Computed values

* CaNi2Ga2 (I4/mmm), neutral Ca monovacancy, 25-atom cell: PBEsol+DMFT largest paramagnetic-state d-shell local moment at long times 0.062 μ_B, largest instantaneous d-electron local moment 0.971 μ_B
* cubic perovskite SrFeO3 (Pm-3m): PBEsol+DMFT largest paramagnetic-state d-shell local moment at long times 3.704 μ_B, largest instantaneous d-electron local moment 3.871 μ_B
* gamma′-Co4N, Cd incorporated on the Co sublattice (14-fold site), 12.5% Cd: PBEsol+DMFT largest paramagnetic-state d-shell local moment at long times 1.556 μ_B, largest instantaneous d-electron local moment 1.825 μ_B
* PdNi4Cu4 (I4/mmm): PBEsol+DMFT largest paramagnetic-state d-shell local moment at long times 0.330 μ_B, largest instantaneous d-electron local moment 1.012 μ_B, quasiparticle mass enhancement factor m*/mb 2.232
* Co2Sb3(10-11) surface (R-3c), 5.2 Å film: PBEsol+DMFT largest paramagnetic-state d-shell local moment at long times 0.531 μ_B, largest instantaneous d-electron local moment 1.474 μ_B, quasiparticle mass enhancement factor m*/mb 1.642
* InNiBi (F-43m), Al incorporated on the Ni sublattice, 1 in 8: PBEsol+DMFT largest paramagnetic-state d-shell local moment at long times 0.058 μ_B, largest instantaneous d-electron local moment 0.949 μ_B
* NiPt3O8 (P-3m1): PBEsol+DMFT largest paramagnetic-state d-shell local moment at long times 0.224 μ_B, largest instantaneous d-electron local moment 1.240 μ_B
* TiAl (R-3m): PBEsol+DMFT largest paramagnetic-state d-shell local moment at long times 0.192 μ_B, largest instantaneous d-electron local moment 1.666 μ_B, quasiparticle mass enhancement factor m*/mb 1.150
* ScVO4 (C2/c), Ti incorporated on the Sc sublattice, 1 in 4: PBEsol+DMFT largest paramagnetic-state d-shell local moment at long times 0.986 μ_B, largest instantaneous d-electron local moment 1.617 μ_B
* ScFeGe (I4/mmm): PBEsol+DMFT largest paramagnetic-state d-shell local moment at long times 0.328 μ_B, largest instantaneous d-electron local moment 1.734 μ_B
* Co2P2O7 (P21/c): PBEsol+DMFT (remark: not the ground state) largest paramagnetic-state d-shell local moment at long times 2.914 μ_B, largest instantaneous d-electron local moment 2.929 μ_B
* InMnF3(100) surface (C2/m), 16.2 Å film: PBEsol+DMFT (remark: not the ground state) largest paramagnetic-state d-shell local moment at long times 4.917 μ_B, largest instantaneous d-electron local moment 4.925 μ_B